DFT results

DFT-r2SCAN run on BaYGa [P4/nmm] finished: total solar absorptance of an opaque surface = 52 %, visible transmittance T_vis at a film thickness of 10 nm = 24 %, spectral width of the hyperbolic regime = 0.00 eV, ⟨ε_2^inter⟩ (800–2500 nm) = 18
r2SCAN+rVV10 run on monoclinic Ba3Ag2Bi4 [C2/m] finished: total solar absorptance of an opaque surface = 53 %, visible transmittance T_vis at a film thickness of 10 nm = 29 %, spectral width of the hyperbolic regime = 0.00 eV, ⟨ε_2^inter⟩ (800–2500 nm) = 23
DFT-r2SCAN run on MnCrN2 [I-42d] finished: total solar absorptance of an opaque surface = 52 %, visible transmittance T_vis at a film thickness of 10 nm = 23 %, spectral width of the hyperbolic regime = 0.00 eV, ⟨ε_2^inter⟩ (800–2500 nm) = 20
r2SCAN+rVV10 run on triclinic CaSb3 [P-1] finished: total solar absorptance of an opaque surface = 47 %, visible transmittance T_vis at a film thickness of 10 nm = 15 %, spectral width of the hyperbolic regime = 0.00 eV, ⟨ε_2^inter⟩ (800–2500 nm) = 12
DFT-r2SCAN run on monoclinic ordered CoGe0.5Si0.5 [P2_1] finished: total solar absorptance of an opaque surface = 53 %, visible transmittance T_vis at a film thickness of 10 nm = 26 %, spectral width of the hyperbolic regime = 0.00 eV, ⟨ε_2^inter⟩ (800–2500 nm) = 28
r2SCAN+rVV10 run on RbCd4As2P [R-3m] finished: total solar absorptance of an opaque surface = 65 %, visible transmittance T_vis at a film thickness of 10 nm = 50 %, spectral width of the hyperbolic regime = 0.00 eV, ⟨ε_2^inter⟩ (800–2500 nm) = 2.7
DFT-r2SCAN run on Cu2SnO3 [Imm2] finished: total solar absorptance of an opaque surface = 74 %, visible transmittance T_vis at a film thickness of 10 nm = 66 %, spectral width of the hyperbolic regime = 0.00 eV, ⟨ε_2^inter⟩ (800–2500 nm) = 8.7
DFT-r2SCAN run on tetragonal Ba5SnGe2 [I4/mcm] finished: total solar absorptance of an opaque surface = 58 %, visible transmittance T_vis at a film thickness of 10 nm = 32 %, spectral width of the hyperbolic regime = 0.00 eV, ⟨ε_2^inter⟩ (800–2500 nm) = 11
r2SCAN+rVV10 run on rock-salt lanthanum monophosphide finished: total solar absorptance of an opaque surface = 66 %, visible transmittance T_vis at a film thickness of 10 nm = 48 %, ⟨ε_2^inter⟩ (800–2500 nm) = 9.3
r2SCAN+rVV10 run on CaCuBi [P63/mmc] finished: total solar absorptance of an opaque surface = 51 %, visible transmittance T_vis at a film thickness of 10 nm = 15 %, spectral width of the hyperbolic regime = 0.00 eV, ⟨ε_2^inter⟩ (800–2500 nm) = 4.3
r2SCAN+rVV10 run on orthorhombic AgSc2InTe4 [Cmcm] finished: total solar absorptance of an opaque surface = 58 %, visible transmittance T_vis at a film thickness of 10 nm = 25 %, spectral width of the hyperbolic regime = 0.00 eV, ⟨ε_2^inter⟩ (800–2500 nm) = 4.5
DFT-r2SCAN run on hexagonal ErAgPb [P-62m] finished: total solar absorptance of an opaque surface = 48 %, visible transmittance T_vis at a film thickness of 10 nm = 19 %, spectral width of the hyperbolic regime = 0.00 eV, ⟨ε_2^inter⟩ (800–2500 nm) = 23
r2SCAN+rVV10 run on inverse perovskite Sr3PbO finished: total solar absorptance of an opaque surface = 64 %, visible transmittance T_vis at a film thickness of 10 nm = 41 %, ⟨ε_2^inter⟩ (800–2500 nm) = 8.3
DFT-r2SCAN run on trigonal Ca3Mg2Au2P4 [P-3m1] finished: total solar absorptance of an opaque surface = 67 %, visible transmittance T_vis at a film thickness of 10 nm = 40 %, spectral width of the hyperbolic regime = 0.00 eV, ⟨ε_2^inter⟩ (800–2500 nm) = 4.0
DFT-r2SCAN run on hexagonal Sc8IrGa3 [P6_3mc] finished: total solar absorptance of an opaque surface = 46 %, visible transmittance T_vis at a film thickness of 10 nm = 25 %, spectral width of the hyperbolic regime = 0.00 eV, ⟨ε_2^inter⟩ (800–2500 nm) = 36
r2SCAN+rVV10 run on trigonal PbEu2S3 [P-3m1] finished: total solar absorptance of an opaque surface = 76 %, visible transmittance T_vis at a film thickness of 10 nm = 70 %, spectral width of the hyperbolic regime = 0.00 eV, ⟨ε_2^inter⟩ (800–2500 nm) = 4.9
r2SCAN+rVV10 run on tetragonal Y2Ti2O5Te2 [I4/mmm] finished: total solar absorptance of an opaque surface = 76 %, visible transmittance T_vis at a film thickness of 10 nm = 63 %, spectral width of the hyperbolic regime = 0.33 eV, ⟨ε_2^inter⟩ (800–2500 nm) = 0.73
r2SCAN+rVV10 run on orthorhombic K2SrZnBi2 [Pmc2_1] finished: total solar absorptance of an opaque surface = 62 %, visible transmittance T_vis at a film thickness of 10 nm = 29 %, spectral width of the hyperbolic regime = 0.00 eV, ⟨ε_2^inter⟩ (800–2500 nm) = 3.4
DFT-r2SCAN run on tetragonal Y2MgInN [P4/mmm] finished: total solar absorptance of an opaque surface = 55 %, visible transmittance T_vis at a film thickness of 10 nm = 29 %, spectral width of the hyperbolic regime = 0.00 eV, ⟨ε_2^inter⟩ (800–2500 nm) = 19
r2SCAN+rVV10 run on Ag2HgSnTe2S2 [Fmm2] finished: total solar absorptance of an opaque surface = 71 %, visible transmittance T_vis at a film thickness of 10 nm = 52 %, spectral width of the hyperbolic regime = 0.00 eV, ⟨ε_2^inter⟩ (800–2500 nm) = 3.5
DFT-r2SCAN run on orthorhombic DyAsS [Pnma] finished: total solar absorptance of an opaque surface = 54 %, visible transmittance T_vis at a film thickness of 10 nm = 38 %, spectral width of the hyperbolic regime = 0.00 eV, ⟨ε_2^inter⟩ (800–2500 nm) = 21
r2SCAN+rVV10 run on orthorhombic Ag2HgGeTe2S2 [Fmm2] finished: total solar absorptance of an opaque surface = 69 %, visible transmittance T_vis at a film thickness of 10 nm = 49 %, spectral width of the hyperbolic regime = 0.00 eV, ⟨ε_2^inter⟩ (800–2500 nm) = 3.1
DFT-r2SCAN run on cubic Ta3Cr3C [Fd-3m] finished: total solar absorptance of an opaque surface = 39 %, visible transmittance T_vis at a film thickness of 10 nm = 13 %, ⟨ε_2^inter⟩ (800–2500 nm) = 58
DFT-r2SCAN run on CaGaAs [Pnma] finished: total solar absorptance of an opaque surface = 59 %, visible transmittance T_vis at a film thickness of 10 nm = 25 %, spectral width of the hyperbolic regime = 0.00 eV, ⟨ε_2^inter⟩ (800–2500 nm) = 7.6
DFT-r2SCAN run on orthorhombic NaBiSn2S4 [Fmm2] finished: total solar absorptance of an opaque surface = 58 %, visible transmittance T_vis at a film thickness of 10 nm = 28 %, spectral width of the hyperbolic regime = 0.00 eV, ⟨ε_2^inter⟩ (800–2500 nm) = 6.7
DFT-r2SCAN run on AgPt2Te3 [P-3m1] finished: total solar absorptance of an opaque surface = 48 %, visible transmittance T_vis at a film thickness of 10 nm = 17 %, spectral width of the hyperbolic regime = 0.00 eV, ⟨ε_2^inter⟩ (800–2500 nm) = 22
r2SCAN+rVV10 run on monoclinic Ba2GeSbAs [P2_1/m] finished: total solar absorptance of an opaque surface = 64 %, visible transmittance T_vis at a film thickness of 10 nm = 45 %, spectral width of the hyperbolic regime = 0.00 eV, ⟨ε_2^inter⟩ (800–2500 nm) = 10
DFT-r2SCAN run on orthorhombic CaBiMgO4 [Imma] finished: total solar absorptance of an opaque surface = 81 %, visible transmittance T_vis at a film thickness of 10 nm = 95 %, spectral width of the hyperbolic regime = 0.58 eV, ⟨ε_2^inter⟩ (800–2500 nm) = 2.4
DFT-r2SCAN run on monoclinic AgAsSeS [Pm] finished: total solar absorptance of an opaque surface = 60 %, visible transmittance T_vis at a film thickness of 10 nm = 36 %, spectral width of the hyperbolic regime = 0.00 eV, ⟨ε_2^inter⟩ (800–2500 nm) = 11
DFT-r2SCAN run on orthorhombic TiAsS [Immm] finished: total solar absorptance of an opaque surface = 49 %, visible transmittance T_vis at a film thickness of 10 nm = 21 %, spectral width of the hyperbolic regime = 0.00 eV, ⟨ε_2^inter⟩ (800–2500 nm) = 16
r2SCAN+rVV10 run on tetragonal Ag2HgGeTe4 [I-42m] finished: total solar absorptance of an opaque surface = 66 %, visible transmittance T_vis at a film thickness of 10 nm = 53 %, spectral width of the hyperbolic regime = 0.00 eV, ⟨ε_2^inter⟩ (800–2500 nm) = 7.7
r2SCAN+U run on tetragonal Cu3SnO4 [I-42m] finished: total solar absorptance of an opaque surface = 78 %, visible transmittance T_vis at a film thickness of 10 nm = 79 %, spectral width of the hyperbolic regime = 0.00 eV, ⟨ε_2^inter⟩ (800–2500 nm) = 9.2